First-principles data

gamma′-Ni$_3$Al, (311) slab, 6.4-Å-thick slab
functional: vdW-DF2
remark: doubtful: it includes the strain energy of another functional's geometry
surface energy: 1.7 J/m2